CaRhNiGe$_{2}$ (space group I$\bar{4}$m2, No. 119), on the lattice of CaRhNiSi2
functional: DFT (PBEsol)
remark: without LO-TO splitting
maximum zone-center phonon frequency (no LO-TO splitting): 303 cm-1

SnGe$_{3}$C$_{2}$ (space group P3m1, No. 156), at 5 GPa
functional: r2SCAN-L
near-Fermi-level density of states (DOS, window half-width ≈ 0.2 eV): 0.124 states/eV per atom

Mn$_{2}$B$_{2}$Si (space group Cmmm, No. 65)
functional: DFT-LDA
calculated electronic band gap: 0.00 eV

Ba$_{2}$CN$_{2}$Br$_{2}$ (space group C2/m, No. 12)
functional: HSE06+BSE
E$_{b}$^exc of the direct-exciton ground state: 1.147 eV
refractive index n at 589 nm with electron-hole interaction: 1.996

La$_{2}$PtAg (space group P4/mmm, No. 123)
functional: PBEsol+SOC
near-Fermi-level density of states (DOS, window half-width ≈ 0.2 eV): 0.994 states/eV per atom
average electron speed at the Fermi level: 3.948 10⁵ m/s

K$_{2}$TaBiO$_{6}$ (space group Fm$\bar{3}$m, No. 225)
functional: r2SCAN+rVV10
remark: doubtful
directional harmonic mean hole mass ⟨1/m$_{h}$*⟩⁻¹: 1.404 mₑ

Ca$_{3}$AgIn$_{2}$ (space group P4/mmm, No. 123)
functional: MACE-MPA-0 (machine-learned potential)
lowest q = 0 optical phonon frequency ν$_{opt}$ (minus sign if imaginary): 52.25 cm-1

YLu$_{3}$Sb$_{2}$Te$_{2}$ (space group Cm, No. 8)
functional: PET-OMAD-S (machine-learned potential)
remark: doubtful: this method may have relaxed the cell to another structure than the given one
highest Γ-point phonon frequency of the simulation cell: 166.4 cm-1

BiNbO$_{4}$ (space group Cmc2$_{1}$, No. 36)
functional: HSE06 hybrid DFT
lattice parameter a: 3.891 Å
unit-cell edge length b: 15.17 Å
unit-cell edge length c: 5.681 Å
ρ: 7.248 g/cm^3
⟨d$_{NN}$⟩: 1.997 Å
average distance from Bi to its 7 nearest neighbors: 2.459 Å
experiment: BiNbO4 (phase not stated): density 7.297 g/cm³ (from XRD lattice parameters)

PbSTe (space group P6$_{3}$mc, No. 186), on the lattice of SnSTe
functional: SCAN+rVV10
calculated electronic band gap: 0.00 eV

MgZnO$_{2}$ (space group R3m, No. 160)
functional: DFT (PBEsol)
volume: 11.8 Å^3/atom

Cd$_{3}$PbSTe$_{3}$ (space group P3m1, No. 156)
functional: HISS+SOC
calculated electronic band gap: 1.04 eV

rock-salt MgTe, at 0.5 GPa
functional: r2SCAN meta-GGA
directionally averaged lattice thermal conductivity κ$_{L}$ at room temperature: 5.543 W/m-K
isotropic average of the lattice thermal conductivity tensor at room temperature in the absence of isotopic disorder: 5.644 W/m-K

SnSiO$_{4}$ (space group Cmmm, No. 65), at 15 GPa
functional: GW (G₀W₀@HSE06)
calculated electronic band gap: 5.93 eV

Sn$_{2}$S$_{3}$Se (space group C2/m, No. 12)
functional: optB86b-vdW
remark: doubtful: it includes the strain energy of another functional's geometry
formation energy from the elements: -0.50 eV atom⁻¹

Be$_{2}$Mg$_{2}$STe$_{3}$ (space group P$\bar{4}$m2, No. 115)
functional: DFT (PBEsol)
formation energy from the elements: -0.60 eV atom⁻¹